Simulation summary

Within r²SCAN, intermetallic TiNbVSn (space group F$\bar{4}$3m, #216) (remark: doubtful) is found to have a lattice parameter a of 6.521 Å, a volumetric mass density of 7.436 g/cm3, a mean nearest-neighbour (NN) spacing of 2.824 Å and a minimum atomic pair distance r$_{min}$ of 2.824 Å.
Within GGA-PBEsol, francium gallium sulfide (FrGaS$_{2}$) (space group C2/c, #15) is found to have a directional harmonic mean hole mass ⟨1/m$_{h}$*⟩⁻¹ of 2.300 mₑ.
lonsdaleite (C) (space group P6$_{3}$/mmc, #194) was studied in r²SCAN, where its directional harmonic mean hole mass ⟨1/m$_{h}$*⟩⁻¹ equals 0.424 mₑ. In experiments on C (diamond, Fd-3m), the hole mass is 1.1 m_e (single crystal, effective mass from Hall data, natural p-type, Hall measurements).
Within HSE06+D3(BJ), a $\mathrm{Vac_{Pt}}^{0}$ center (site 2 of 5) in ordered PtSe$_{1.4}$Te$_{0.6}$ (space group P3m1, #156) (supercell size: 45 atoms, reference: pure elements) (remark: doubtful: it includes the strain energy of another functional's geometry) is found to have an E$_{form}$ of 3.14 eV.
A $\mathrm{Vac_{Zn}}^{0}$ center (site 2 of 3) in intermetallic ZrPt$_{6}$Zn$_{5}$ (space group C2/m, #12) (supercell size: 36 atoms, reference: pure elements) was studied in PET-MAD-S 1.6 (machine-learned potential), where its E$_{form}$ equals 1.31 eV.
Within PET-MAD-S 1.6 (machine-learned potential), the (110) surface plane of intermetallic Y$_{4}$AuAl$_{3}$ (space group P4/mmm, #123) (t$_{film}$ = 12.6 Å) is found to have a surface energy per unit area of 1.17 J/m2.
N$_{2}$Nb$_{2}$TaVZr$_{2}$ (space group I4mm, #107) was studied in GGA-PBEsol, where its atomic volume equals 14.5 Å³/atom.
Within GGA-PBEsol, a neutral Al-on-La antisite in La2Pd4Al3Si (space group P-4m2) (30-atom cell, from the pure elements) is found to have an E$_{form}$ of 2.89 eV.
Within rev-vdW-DF2, the (10$\bar{1}$0) surface plane of hafnium palladium silicide (HfPdSi) (space group P$\bar{6}$2m, #189) (t$_{film}$ = 18.9 Å) is found to have an average DOS within approximately ±0.2 eV of the Fermi level of 0.351 states/eV per atom.
Within GGA-PBEsol, yttrium zirconium copper silicide (YZrCu$_{4}$Si$_{4}$) (space group P4/mmm, #123) is found to have a lattice parameter a of 3.833 Å and a unit cell dimension c of 9.948 Å.
The (110) surface plane of intermetallic Pt$_{3}$Ni (space group Pmmm, #47) (t$_{film}$ = 6.6 Å) was studied in HSE12 (remark: doubtful: it includes the strain energy of another functional's geometry), where its surface energy per unit area equals 1.42 J/m2.
Within HSE, VTaCSi (space group P-3m1) is found to have an average DOS within approximately ±0.4 eV of the Fermi level of 0.293 states/eV per atom.
Within r2SCAN+SOC, Mg substituting for Cu in B2 PdCu (space group Pm-3m) (1 in 16) (remark: doubtful) is found to have an average DOS within approximately ±0.4 eV of the Fermi level of 0.703 states/eV per atom.
Within GGA-PBEsol, a $\mathrm{P_{O}}$ center (2-fold site) in FInO$_{3}$Se (space group P2$_{1}$/m, #11) (substituted fraction x = 1/12) is found to have a total magnetization of the cell of 1 μ_B and a maximum local spin moment of 0.429 μ_B.
Within HISS, the (110) surface plane of intermetallic RuFe$_{2}$Al$_{3}$ (space group P4/mmm, #123) (t$_{film}$ = 6.2 Å) (remark: doubtful: it includes the strain energy of another functional's geometry) is found to have a surface energy per unit area of 1.66 J/m2.
Within HSE, the (11-20) surface of Ti3VCN3 (space group R3m) (7.4 Å film) is found to have a calculated E$_{g}$ of 0.00 eV.
Within AM05, magnesium nickel boride (Mg$_{2}$Ni$_{3}$B) (space group R$\bar{3}$m, #166) is found to have an average DOS within approximately ±0.4 eV of the Fermi level of 0.482 states/eV per atom.
Within LDA, a $\mathrm{Ge_{Al}}$ center (site 4 of 4) in intermetallic CaMg$_{3}$Al$_{8}$ (space group P3m1, #156) (substituted fraction x = 1/24) is found to have an average DOS within approximately ±0.4 eV of the Fermi level of 0.419 states/eV per atom.
A (100) thin film of intermetallic Fe$_{2}$CoPdNi$_{2}$ (around 11 Å in thickness, indices relative to the ordered structure's axes) was studied in GGA-PBEsol, where its lattice parameter a equals 2.556 Å, its b-axis lattice constant equals 7.170 Å, its mean nearest-neighbour (NN) spacing equals 2.399 Å and its thickness excluding van der Waals radii equals 9.745 Å.
A $\mathrm{Pd_{Cu}}$ center in beryllium copper gallium telluride (Be$_{2}$CuGaTe$_{4}$) (space group I$\bar{4}$2m, #121) (substituted fraction x = 1/4) was studied in HSE (remark: doubtful), where its total magnetization of the cell equals 0.999 μ_B and its maximum local spin moment equals 0.356 μ_B.
The (100) surface plane of tin mercury sulfide (SnHg$_{3}$S$_{4}$) (space group I$\bar{4}$2m, #121) (t$_{film}$ = 15.0 Å) was studied in r²SCAN, where its CBM depth below vacuum equals 4.33 eV.
Within PET-OMat-S (machine-learned potential), C substituting for B in CaPdNi3B (space group P6/mmm) (1 in 6) is found to have an energy of substitution of 0.86 eV.
Within r²SCAN, the (101) surface of Ti2Ge (space group I4/mcm) (11.7 Å film) is found to have a vacuum work function of 3.65 eV.
The (010) surface of Na4TlI5 (space group Immm) (9.9 Å film) was studied in GGA-PBEsol, where its CBM depth below vacuum equals 2.30 eV.
A (010) thin film of thallium fluoride (TlF) (approx. thickness 9 Å, K instead of the outermost Tl) was studied in rVV10, where its CBM depth below vacuum equals 1.58 eV.
Within MS-B86bl, a $\mathrm{Pb_{In}}$ center in Ni3Sn-type InTi$_{3}$ (substituted fraction x = 1/6) is found to have an average DOS within approximately ±0.4 eV of the Fermi level of 1.144 states/eV per atom.
Within r²SCAN, a $\mathrm{Au_{Zn}}$ center (4-fold site) in zinc vanadium oxide (Zn$_{2}$VO$_{4}$) (space group Imma, #74) (substituted fraction x = 1/8) is found to have an energy of substitution of 4.23 eV.
Within HSE, Ni substituting for Cr in NaCrSe2 (space group P-3m1) (1 in 9) is found to have a calculated widest DOS gap near the Fermi level E$_{F}$ of 1.406 eV, a calculated energy gap between occupied and unoccupied states of 0.232 eV, a total magnetization of the cell of 25 μ_B and a maximum local spin moment of 3.191 μ_B.
A $\mathrm{S_{Se}}$ center in a sheet of BiBrSe (substituted fraction x = 1/12) was studied in HSE (remark: doubtful), where its ionization potential equals 6.76 eV.
Within PBEsol+DMFT, delafossite AlCuO$_{2}$ (space group R$\bar{3}$m, #166) is found to have a maximum long-time d-shell magnetic moment in the paramagnetic phase of 0.000 μ_B and an instantaneous d-shell moment (maximum over sites) of 0.365 μ_B.
Sc2Ag2HfZrS8 (space group C2/m) was studied in SCAN (remark: doubtful: it includes the strain energy of another functional's geometry), where its ΔH$_{f}$ equals -1.62 eV per atom.
Within r2SCAN+D3(BJ), a $\mathrm{Cl_{S}}$ center (site 3 of 3) in calcium sulfide (Ca$_{6}$S$_{5}$) (space group C2/m, #12) (substituted fraction x = 1/15) is found to have an energy of substitution of 1.00 eV.